At the r2SCAN level, Pd2LaCa [Amm2] shows a PDOS(EF) of calcium 3d orbitals per eV per atom of Ca of 0.33, a PDOS(EF) of lanthanum 5d orbitals per eV per atom of La of 0.92, a PDOS(EF) of lanthanum 4f orbitals per eV per atom of La of 0.083 and a PDOS(EF) of palladium 4d orbitals per eV per atom of Pd of 0.094.

According to r2SCAN, Ir-193 Moessbauer spectrometry of IrCoMg2As2 [Ibam] has an isomer shift at Ir nuclei with respect to a metallic Ir absorber of -1.04 mm/s.

According to r2SCAN + spin-orbit coupling, C12H12O6P2 [P21/c] has a spin splitting ΔEVB of 0.00 meV, an α (VB spin splitting) of 0.00 eV Å, a conduction-electron spin splitting of 0.00 meV and a spin-splitting parameter α of the conduction band of 0.00 eV Å.

At the HSE06 level, NaRb3Cs4F8 [R-3m] shows a calculated electronic band gap Eg with SOC included of 7.26 eV.